Computed values

Q: What does WC give for Mg8ZnCdO10 (C2/m) (remark: doubtful: it includes the strain energy of another functional's geometry)?
A: The excess enthalpy over a mechanical mixture of Immm Mg4ZnO5 and Immm Mg4CdO5 is 1.793 meV per atom.